First-principles data

Sr4RuO6 (R-3c, no. 167) was studied in r²SCAN, where its net magnetic moment μ equals 0.00 Bohr magnetons per atom. Cu7RuV8O32 (P1, no. 1) was studied in r²SCAN+U+rVV10 (remark: the magnetic order is undecided), where its net magnetic moment μ equals 0.10 Bohr magnetons per atom. MoAl31Sb8As24 (Cm, no. 8) was studied in HSEsol (remark: the magnetic order is undecided), where its net magnetic moment μ equals 0.05 Bohr magnetons per atom. Within r²SCAN, SnSb12O20 (I23, no. 197) is found to have a net magnetic moment μ of 0.00 Bohr magnetons per atom. Ti2Ni3Zn (P-3m1) was studied in r²SCAN (remark: the magnetic order is undecided), where its net magnetic moment μ equals 0.00 Bohr magnetons per atom. Cu2CdSnTeS3 (Cm, no. 8) was studied in r²SCAN+rVV10, where its net magnetic moment μ equals 0.00 Bohr magnetons per atom. Within r²SCAN, CaZrNi2As2 (P63/mmc, no. 194) is found to have a net magnetic moment μ of 0.00 Bohr magnetons per atom. NdIrGe (Pnma) was studied in r²SCAN (remark: 4f moments left out), where its net magnetic moment μ equals 0.00 Bohr magnetons per atom. W11Mo5 (Pm, no. 6) was studied in r²SCAN, where its net magnetic moment μ equals 0.00 Bohr magnetons per atom. Cr3GeN (P-421m, no. 113) was studied in PBEsol (remark: the magnetic order is undecided), where its net magnetic moment μ equals 0.10 Bohr magnetons per atom. Within r²SCAN, La2SiN3 (Cmce, no. 64) is found to have a net magnetic moment μ of 0.00 Bohr magnetons per atom. Within r²SCANh, Ti12Sn3GeO32 (C2, no. 5) is found to have a net magnetic moment μ of 0.00 Bohr magnetons per atom. Within r²SCAN, Fe6Ga2Al (P-3m1, no. 164) is found to have a net magnetic moment μ of 1.66 Bohr magnetons per atom. CuHg2GaSe4 (I-42m, no. 121) was studied in HSE06, where its net magnetic moment μ equals 0.00 Bohr magnetons per atom. Within HSE06, Sc2ZrO5 (Pnma, no. 62) is found to have a net magnetic moment μ of 0.00 Bohr magnetons per atom. BaMn4O8 (I4/m, no. 87) was studied in r²SCAN, where its net magnetic moment μ equals 0.00 Bohr magnetons per atom. Ho5Tl4 (P63/mcm) was studied in PBEsol (remark: 4f moments left out), where its net magnetic moment μ equals 0.00 Bohr magnetons per atom. Y2Zr2O7 (Fd-3m, no. 227) was studied in r²SCAN+rVV10, where its net magnetic moment μ equals 0.00 Bohr magnetons per atom. Fe8Al2Si (C2/m, no. 12) was studied in PBEsol, where its net magnetic moment μ equals 0.00 Bohr magnetons per atom. ZnSc2O4 (Fd-3m, no. 227) was studied in LDA, where its net magnetic moment μ equals 0.00 Bohr magnetons per atom. Within r²SCAN, Mn4SbAs3 (P-6m2, no. 187) is found to have a net magnetic moment μ of 1.85 Bohr magnetons per atom. Within r²SCAN, CaAu6Ge2 (P4/mmm, no. 123) is found to have a net magnetic moment μ of 0.00 Bohr magnetons per atom. MgAl10O16 (R3m, no. 160) was studied in r²SCAN+rVV10, where its net magnetic moment μ equals 0.00 Bohr magnetons per atom. Within r²SCAN, InGaO2 (Ima2, no. 46) is found to have a net magnetic moment μ of 0.00 Bohr magnetons per atom. Within r²SCAN, Y5ThN4 (C2/m, no. 12) is found to have a net magnetic moment μ of 0.00 Bohr magnetons per atom. Within r²SCAN, V3PdCu (P4/nmm, no. 129) is found to have a net magnetic moment μ of 0.00 Bohr magnetons per atom. Rb2InGe4As7 (Cm, no. 8) was studied in r²SCAN, where its net magnetic moment μ equals 0.00 Bohr magnetons per atom. Al72AsO72N23 (P3m1) was studied in r²SCAN, where its net magnetic moment μ equals 0.00 Bohr magnetons per atom. LiVOF4 (P-1) was studied in r²SCAN, where its net magnetic moment μ equals 0.00 Bohr magnetons per atom. Within HSE06+D3, GaAl3N4 (Pm) is found to have a net magnetic moment μ of 0.00 Bohr magnetons per atom. Within r²SCAN, Gd2Pt (Pnma, no. 62) (remark: the magnetic order is undecided) is found to have a net magnetic moment μ of 5.08 Bohr magnetons per atom. Within r²SCAN+rVV10, SrSi2O5 (P-1, no. 2) is found to have a net magnetic moment μ of 0.00 Bohr magnetons per atom.